Calculated properties

Formula; System; Functional; Remark; Result
theta-Al₂O₃; Hf_Al, charge 0, spin 1/2, on the Al site with 6 O at a mean 1.93 Å, about Cs symmetry, nucleus: Al with 6 O at 1.81 to 1.99 Å, 3.05 Å from the atom with the most spin, mean of 2 alike; PBEsol on HSE06 geometries; -; "²⁷Al quadrupolar coupling constant -4.57 MHz; spin density integrated over the atom's Voronoi cell 0.012 electrons"
rutile SnO₂; S_O, net spin moment: 0 μB for charge +2, 1 μB for charge +1, metastable defect configuration for charge +2; r2SCAN; "one charge is never the lowest (negative U); one vibration describes it poorly; such values missed their lab check"; "effective phonon energy ħΩ in charge state +2, along the +2/+1 configuration coordinate 55 meV; effective phonon energy ħΩ in charge state +1, along the +2/+1 configuration coordinate 27 meV"